Calculated properties

compound, symmetry, system, functional, surface energy [J/m2]
trigonal Er2O2Se (01-11) surface, #164, "O-terminated, with Er beneath", r2SCAN, 0.74